Computed values

When P on Si's site next to a vacancy of C in 4H-SiC (P63mc) (on the quasi-cubic site of C and the quasi-cubic site of Si, net spin 0 μB at charge +1 and 1 μB at charge 0, in a metastable form at charge +1) is calculated with DFT-r2SCAN (remark: such energies were too low in their lab check), the vertical emission energy if radiative (electron capture at charge +1) is 0.49 eV, the vertical photoionization energy (electron release from charge 0) is 1.47 eV, the vertical emission energy if radiative (hole capture at charge 0) is 1.14 eV and the vertical photoionization energy (hole release from charge +1) is 2.12 eV. We ran ωB97X-D3(BJ) on the gas-phase reaction Mo(N(CH3)2)4 + Si(NH2)4 → Mo(NHSi(NH2)3)(N(CH3)2)3 + HN(CH3)2 (second reactant: a molecular model of an amino group; surface modeled: silicon nitride) (remark: another of the model's groups binds in the highest saddle, which may lie too low) and found that its activation entropy at 298 K and 1 bar (from separated reactants, singlet path) is -210.0 J/(mol K) and its zero-point contribution to the activation enthalpy (from separated reactants, singlet path) is 1.5 kJ/mol. When the recoil ejection of F from the surface of Si(111), with one Cl on each top Si atom, then modified (Cl replaced by F: 7.8 per nm²) (kick along the outward normal to the F atom, which has 1 F-Si bond to the surface and is outermost, 1.15 nm² cell at 0 K) is calculated with r²SCAN molecular dynamics (remark: this method missed its lab check on differences between elements' cohesive energies), the threshold recoil energy is 6.68 eV and the ratio of the threshold recoil energy to the frozen-atom removal energy is 1.17. When randomly placed Si atoms on Al sites in RhAl (Pm-3m) (6.1 per 100 lattice sites, or 12% of the Al sites) is calculated with DFT-PBEsol, the density is 8.25 g/cm³ and the volume change from the perfect crystal with as many sites (uncertain by 0.5 points or more) is -0.2 %. We ran DFT-r2SCAN on an O atom (bonded to 3 Ga; 3.60 Å from the defect) at an O vacancy (charge +2; the missing O was bonded to 4 Ga; nearest metals Ga at 2.0 Å, Ga at 2.1 Å, Ga at 2.3 Å, Ga at 2.4 Å and Ga at 3.6 Å) in non-crystalline Ga-Zn oxide of metal composition Ga:Zn = 5:1 (remark: not checked against measurements; a learned potential made the glass; without the cell's charged background, about 0.2 eV higher per unit of positive charge; with the core hole its sign may differ) and found that its initial-state O 1s binding-energy shift (relative to its element's mean in the defect-free film) is -0.32 eV and its initial-state O 1s binding-energy shift (relative to the same atom without the defect) is -0.34 eV. When a C atom (bonded to 2 O and C) of intact adsorbed EtCOOH on bare Co(0001) (coverage 1.19 per nm²) is calculated with PBEsol ΔSCF on r²SCAN+rVV10 geometries (remark: not checked against measurements), the core-level C 1s binding-energy shift (relative to C bonded to 2 O and C in gaseous EtCOOH, after adding the adsorbate-free surface's work function) is -2.32 eV. We ran RPBE//r²SCAN+rVV10 on the reaction N (adatom) + Si (top layer) → N (top layer) + Si (adatom) (an adatom's exchange into the top layer) on clean Si0.75Ge0.25(001)-2×1, strained to the lattice of Si (−1.0%) (2.36 nm² cell) (remark: not checked against measurements; may be too high, as neighbouring dimers tilt alike at a saddle; one random arrangement of the alloy) and found that its activation barrier is 0.79 eV and its reverse barrier (largest rise from a minimum to a saddle) is 0.27 eV. We ran DFT-r2SCAN on diffusion of Ar along the Σ11 (113)[1-10] symmetric tilt GB in fcc Rh (remark: this method missed its lab check) and found that its energy of the substitutional Ar above the most stable state of Ar there is 0.30 eV and its energy of the pair of substitutional Ar and a vacancy on Rh sites above the most stable state of Ar there is 0.00 eV. We ran DFT-r2SCAN on an O atom (bonded to 1 In and 3 Zn; to 1 In and 4 Zn without the defect; 3.96 Å from the defect) at an O vacancy (charge +2; the missing O was bonded to 1 Ga and 3 Zn; nearest metals Zn at 2.2 Å, Ga at 2.2 Å, Zn at 2.2 Å, Zn at 2.6 Å and Ga at 3.2 Å) in a-In–Ga–Zn–O with cation ratio In:Ga:Zn = 2:1:3 (remark: not checked against measurements; a learned potential made the glass; includes a lasting rearrangement of the glass; without the cell's charged background, about 0.2 eV higher per unit of positive charge; with the core hole its sign may differ) and found that its initial-state O 1s binding-energy shift (relative to its element's mean in the defect-free film) is 0.40 eV and its initial-state O 1s binding-energy shift (relative to the same atom without the defect) is -0.18 eV. We ran PBEsol + Landauer transport on interstitial C at the asymmetric 35.4° grain boundary (1 -4 1)/(-11 -4 5) (Σ27) in fcc Ir (site ranked 134 of 148 from the most stable by a learned potential, 1.06 solute atoms per nm²) (remark: the same calculation in r2SCAN missed its lab check on pure metals' clean boundaries) and found that its specific resistance added to the clean boundary's is 0.009 fΩ m², its specific resistance is 0.620 fΩ m², its mean electron reflection probability (incident from the (1 -4 1) grain) is 56.3 %, its mean electron reflection probability (incident from the (-11 -4 5) grain) is 55.6 % and its Landauer conductance per area is 0.9032 ×10¹⁵ S/m². When V on Mo's site in amorphous MoN (mean over sites) is calculated with RPBE on r²SCAN geometries (remark: not checked against measurements; a learned potential made the glass), the substitution energy (against bulk V and bulk Mo) is -1.10 eV. We ran DFT-r2SCAN on an extra Ni atom in amorphous SiO2 with one OH group to six Si (charge +1, mean over cells' lowest sites) (remark: the glass is a bond-switching model) and found that its Bader charge of Ni is 0.77 e and its net spin moment is 1 μB. We ran DFT-r2SCAN on an O atom (bonded to 3 In and 1 Zn; 3.66 Å from the defect) at an O vacancy holding one H (charge +1; as H on metal; the missing O was bonded to 2 In and 2 Zn; nearest metals Zn at 1.9 Å, In at 2.2 Å, In at 2.3 Å, Zn at 2.7 Å and In at 3.8 Å) in non-crystalline In-Zn oxide of metal composition In:Zn = 5:1 (remark: not checked against measurements; a learned potential made the glass; without the cell's charged background, about 0.2 eV higher per unit of positive charge; with the core hole its sign may differ) and found that its initial-state O 1s binding-energy shift (relative to its element's mean in the defect-free film) is 0.09 eV and its initial-state O 1s binding-energy shift (relative to the same atom without the defect) is 0.06 eV. We ran r²SCAN-D4//ωB97X-D3(BJ) (ωB97X-V for some structures) on the reactant complex of the gas-phase ligand exchange MoO2(acac)2 + BCl3 → MoO2(acac)Cl + BCl2OC(CH3)(CHC(CH3)(O)) (singlet; acac: acetylacetonate) (remark: not checked against measurements) and found that its enthalpy at 298 K relative to the separated reactants is -88.5 kJ/mol. We ran transition-state theory on HSE06-D3(BJ)//r²SCAN+rVV10 on the reaction SiH3(g) + H* → SiH4(g) (abstraction by a radical) at a surface C atom on H-terminated (111) face of diamond (0.88 nm² slab cell) (remark: r2SCAN+rVV10 missed its lab check on barriers) and found that its log10 of the rate of crossing the barrier in s⁻¹ (from the gas at 1 Torr, per free site, 700 °C) is 2.5, its log10 of the rate of crossing the barrier in s⁻¹ (from the gas at 1 Torr, per free site, 900 °C) is 2.9 and its log10 of the rate of crossing the barrier in s⁻¹ (from the gas at 1 Torr, per free site, 1100 °C) is 3.3. We ran DFT-PBEsol on the band of the antisymmetric deformation of CH3 bonded to Si (6 modes per cell) at the reacting site before the step O-SiMe3* + BCl3 → O-BCl2* + SiMe3Cl (earlier: SiMe3(NMe2) binds at O-H and loses NMe2 as HNMe2) on SiO$_2$(101) (α-cristobalite, 4.9 single silanols/nm²) (lateral cell size 1.6 nm²) (remark: not checked against measurements) and found that its infrared intensity (per cell, field normal to the surface) is 12 km/mol. We ran ωB97M-V/SMD//B3LYP-D4 with 12 explicit outer waters and a learned potential's vibrations on the aqueous conversion of [Ru(C2H7NO)2(H2O)2]²⁺ (octahedral, singlet, ligand bound by 2 alcohol OH and 2 amine N, protonated at coordinated alcohol O ×2) to [Ru(C2H7NO)2(H2O)3]²⁺ (octahedral, singlet, ligand bound by 1 alcohol OH and 2 amine N, protonated at alcohol O and coordinated alcohol O) (balanced by liquid water; ligand, in any protonation state: ethanolamine) (remark: not checked against measurements; unsure by about 10 kJ/mol) and found that its standard Gibbs energy change at 25 °C is 20.0 kJ/mol. When an Al atom (bonded to 3 O, and to O of the surface) of intact adsorbed Al(OMe)3 on hydroxyl-covered (0001) face of alpha-Al$_2$O$_3$ bearing 15.3 bridged OH groups per square nanometre (θ = 0.73 nm⁻²) is calculated with r²SCAN on r²SCAN+rVV10 geometries, the Bader charge of Al (ground state) is 2.48 e, the Bader charge of Al (with the core hole, counting its charge) is 2.96 e and the adsorbate's gain of Bader electrons with the core hole (which overstates the charge transfer) is 0.18. We ran DFT-r2SCAN on Be-doped GaP (F-43m, 3.9×10²⁰ cm⁻³, 1.56% of Ga sites substituted) (neutral dopants arranged periodically, cell fixed to the undoped r2SCAN cell) (remark: not checked against measurements) and found that its change from spin-orbit coupling in the Fermi level's depth in the band (undoped host with as many holes in rigid bands) is 0.026 eV. When the band of the C-O stretch of O bonded to C and two Mo (the lower in wavenumber of 2 such; one mode per cell) at the reacting site after the step W(CO)6 → W(CO)5* + CO* on bare Mo(110) (1.1 nm² cell) is calculated with rev-vdW-DF2 (remark: such values missed their lab check in r2SCAN+rVV10; the product may have lower forms), the harmonic wavenumber is 1052 cm-1. When an Fe atom inserted into amorphous Al$_2$O$_3$ (defect charge +3, E$_F$ at mid-gap, mean over cells (lowest-energy site in each)) is calculated with HSE06 on r²SCAN geometries (remark: not checked against measurements; a learned potential made the glass; the glass settled further in some cells), the solution energy (against a free Fe atom) is -2.16 eV. We ran DFT-PBEsol on $\mathrm{Cu_{i}}$ in aluminum antimonide (in the q = +1 charge state) (remark: its small supercell probably lowers the symmetry; rough, as an atom is too loosely held to be harmonic) and found that its stretching force constant between Cu and Al (the 3 nearest Al) is 1.6 eV/Å² and its stretching force constant between Cu and Sb (the 3 nearest Sb) is 3.0 eV/Å². When an F atom (bonded to 2 Ta of the surface) of reacted NF3 (split into N (on Ta) and 3 × F (on Ta)) on pristine tantalum (110) substrate (θ = 0.81 nm⁻²) is calculated with r²SCAN ΔSCF on r²SCAN+rVV10 geometries (remark: its lab check passed, but had no case like this; other products may be lower), the core-level F 1s binding energy (from the Fermi level, calibrated to one measured line) is 684.75 eV. When $\mathrm{Os_{Ti}}$ in tetragonal strontium titanate (charge 0, spin 1, about C1 symmetry, nucleus: O with 1 Ti at 1.89 Å, 1 Os at 2.00 Å and 3 Sr at 2.74 to 2.80 Å, 2.0 Å from the atom with the most spin) is calculated with PBEsol on HSE06 geometries (remark: some of the distortion may be the host's own), the isotropic ¹⁷O hyperfine coupling a is 0.60 MHz, the axial ¹⁷O hyperfine coupling b (A∥ = a + 2b) is -2.39 MHz, the quadrupole coupling eQVzz/h of ¹⁷O is -3.23 MHz and the net spin on the atom (in its Voronoi cell) is 0.049 electrons. We ran r²SCAN + T-matrix and Boltzmann transport on $\mathrm{As_{O}}$ in α-gallium oxide (charge state +5, off-site As (interstitial–vacancy-like), free-carrier scattering neglected, defect concentration 1×10²⁰ cm⁻³) (remark: this method missed its lab check on dopants that give free carriers; the defect's scattering is probably a little low; rough, as a distortion around the defect is nearly unstable) and found that its mean phonon-defect scattering rate from the force-constant change alone (1.5 THz) is 76 ns⁻¹, its mean phonon-defect scattering rate from the force-constant change alone (2 THz) is 230 ns⁻¹, its mean phonon-defect scattering rate from the force-constant change alone (3 THz) is 350 ns⁻¹, its mean phonon-defect scattering rate from the force-constant change alone (4 THz) is 250 ns⁻¹, its mean phonon-defect scattering rate from the force-constant change alone (6 THz) is 260 ns⁻¹ and its mean phonon-defect scattering rate from the force-constant change alone (8 THz) is 270 ns⁻¹. We ran binary-encounter-Bethe (BEB) theory on G0W0 levels//ωB97X-D3(BJ) on gaseous Pt(CO)3(NH3) (name: amminetricarbonylplatinum) (remark: not checked against measurements) and found that its total electron-impact ionization cross section at 10 eV is 0.664 Å², its total electron-impact ionization cross section at 12 eV is 1.82 Å², its total electron-impact ionization cross section at 15 eV is 3.52 Å², its total electron-impact ionization cross section at 20 eV is 7.22 Å², its total electron-impact ionization cross section at 30 eV is 13.1 Å² and its total electron-impact ionization cross section at 50 eV is 18.3 Å². We ran r²SCAN ΔSCF on Sc on Hf's site next to Zr on Hf's site in monoclinic HfO2 (P21/c) (charge -1, atom: Zr with 7 O at 2.02 to 2.28 Å, part of the defect) (remark: such values missed their lab check, which had only other elements) and found that its core-level Zr 3d binding-energy shift (relative to Zr on Hf's site at charge 0) is -0.26 eV, its initial-state part of the Zr 3d shift (relative to Zr on Hf's site at charge 0) is -0.26 eV and its final-state (screening) part of the Zr 3d shift (relative to Zr on Hf's site at charge 0) is 0.00 eV. We ran DFT-r2SCAN on C on the Si site at the coincidence interface between tetragonal MoSi$_2$(110) and N-terminated TaN(0001) in the WC structure (substituting for Si 1.3 Å from the interface plane, one solute atom per 0.71 nm², matched at 4:9 surface cells, rotated by 0.1°, TaN strained by 2.8% and 2.5%) (remark: not checked against measurements; an idealized interface, with no sites tried inside the TaN; the solute relaxes over 1 Å off that site) and found that its segregation energy from a substitutional site in bulk MoSi2 (negative if bound) is -1.78 eV. When migration of the boron interstitial in tetragonal Ti$_2$CN (I4$_1$/amd) (slowest axis ∥ [001]) is calculated with r²SCAN + harmonic transition-state theory (remark: not checked against measurements; most of the impurity would be trapped at vacancies, so a measured diffusivity would be lower), the log10 of the diffusivity in m²/s (100 °C) is -22.7, the log10 of the diffusivity in m²/s (400 °C) is -15.5, the log10 of the diffusivity in m²/s (800 °C) is -12.1, the activation energy of diffusion (Arrhenius slope at 400 °C) is 1.20 eV and the log10 of the diffusion prefactor D0 in m²/s (400 °C) is -6.5. We ran DFT (LDA) on wurtzite GaN with Be on 16.7% of the cation sites and Si on 16.7% of the cation sites (stress-free, one quasi-random Ga32Be8Si8N48 cell, lowest unconstrained path found for polarization reversal in 48 formula units) (remark: not checked against measurements) and found that its switching barrier is 105.2 meV per formula unit. When the etch step (*Cl)2(*O)2(*OH)InCl → the surface without it + InCl3(g) (InCl3 leaving; once the site has reacted with 3 HCl) on bare (111)-oriented bixbyite In$_2$O$_3$ surface (periodic slab with a lateral area of 1.78 nm²) is calculated with HSE06-D3(BJ)//r²SCAN+rVV10 (remark: not checked against measurements; a higher saddle may lie on the way; it's only for a move to another site; other bonds change too; the saddle covers only part of the step; the saddle may be that of another motion), the activation barrier (from an intermediate) is 1.13 eV, the reverse barrier (from the adsorbed products) is 0.98 eV and the overall barrier (largest rise from any state to a later one, desorption included) is 3.03 eV. We ran RPBE on rescaled r²SCAN geometries on Cl migration by the interstitial mechanism in MoSi2 (I4/mmm) (on the way Cl takes a site of Si and pushes that atom out) (remark: not checked against measurements) and found that its migration barrier for diffusion in three dimensions (without zero-point energy) is 1.57 eV and its migration barrier for diffusion in three dimensions (with zero-point energy from r2SCAN) is 1.53 eV.